Computed values

Calculations on Pb2ZnSnS4 [R-3m] with HSE06 yield a calculated direct band gap of 0.610 eV.
With B1WC, we obtain for InVO4 [I41/a] (strained +3% in shear between [100] and [001]) a calculated direct band gap of 3.199 eV.
With QSGW, we obtain for GeSiO4 [I41md] (+1.5% biaxial strain in the (001) plane) a calculated direct band gap of 6.996 eV.
With vdW-DF, we obtain for C2H4S2 [Pna21] a calculated direct band gap of 2.040 eV.
Calculations on Pb2Ti4O9F2 [C2/m] with PBEsol yield a calculated direct band gap of 2.613 eV.
Calculations on ordered Zn0.2Cd0.8Se [I-4] with HSE06 yield a calculated direct band gap of 1.697 eV.
Calculations on ordered Ga0.75Al0.25As0.75Sb0.25 [R3m] (+2.4% biaxial strain parallel to (0001)) with HSE06 yield a calculated direct band gap of 0.564 eV, an E(ε) − E(0) of 12.43 meV per atom and a mean in-plane stress σ_∥ (positive = tensile) of 3.405 GPa.
With rev-vdW-DF2, we obtain for C8H6O4 [P-1] (at 2 gigapascals) a calculated direct band gap of 2.543 eV.